DFT results

r2SCAN+SOC run on CGe2Si4Sn (Pm, monoclinic), +2% biaxial strain in the (001) plane finished: density of states N(E) averaged over approximately EF ± 0.2 eV = 0.098 states/eV per atom, E_strain = 9.354 meV/atom, mean in-plane normal stress in the tension-positive convention = 3.714 GPa
SG4 run on TaTi5C3 (tantalum titanium carbide) (P31m, trigonal) finished: density of states N(E) averaged over approximately EF ± 0.2 eV = 0.894 states/eV per atom
r2SCAN meta-GGA run on intermetallic Pd4NiAu (P4/mmm, tetragonal) finished: density of states N(E) averaged over approximately EF ± 0.2 eV = 0.763 states/eV per atom, spin polarisation of the electronic states near the Fermi level = -51.38 %, Voigt–Reuss–Hill shear modulus = 53.25 GPa, isotropic Young's modulus in the Voigt–Reuss–Hill (VRH) scheme = 145.4 GPa, elastic stiffness constant C11 = 254.7 GPa, elastic stiffness constant C12 = 122.5 GPa
WC run on intermetallic TiNb2Mo3 (P4/mmm, tetragonal) finished: density of states N(E) averaged over approximately EF ± 0.2 eV = 1.107 states/eV per atom
HSE06 hybrid DFT run on Mo4VRu (P4/mmm), on the lattice of Nb4VRu finished: density of states N(E) averaged over approximately EF ± 0.2 eV = 0.667 states/eV per atom
r2SCAN meta-GGA run on Ca2FeAgO6 (calcium iron silver oxide) (R-3, rhombohedral) finished: density of states N(E) averaged over approximately EF ± 0.2 eV = 0.320 states/eV per atom, spin polarisation of the electronic states near the Fermi level = -0.14 %, largest local magnetic moment (spin contribution) = 2.653 μ_B
r2SCAN+D3(BJ) run on La2Al3Ge (lanthanum aluminum germanide) (Pmm2, orthorhombic) (remark: doubtful) finished: density of states N(E) averaged over approximately EF ± 0.2 eV = 0.342 states/eV per atom
HLE17 run on body-centered cubic Mo, -0.5% uniaxial strain along [110] finished: density of states N(E) averaged over approximately EF ± 0.2 eV = 0.739 states/eV per atom, average band velocity magnitude at EF = 7.639 10⁵ m/s
DFT-LDA run on intermetallic HfNi2Ga (Fm-3m, cubic) finished: density of states N(E) averaged over approximately EF ± 0.2 eV = 0.687 states/eV per atom, average band velocity magnitude at EF = 3.667 10⁵ m/s
optB88-vdW run on CaRu2C2 (Fddd) finished: density of states N(E) averaged over approximately EF ± 0.2 eV = 0.210 states/eV per atom
WC run on intermetallic MnFe2 (Cmcm, orthorhombic), +2.4% biaxial strain in the (100) plane finished: density of states N(E) averaged over approximately EF ± 0.2 eV = 1.260 states/eV per atom
HSE06 hybrid DFT run on Ag2Cu2In2TiZr (P-4m2, tetragonal) finished: density of states N(E) averaged over approximately EF ± 0.2 eV = 0.372 states/eV per atom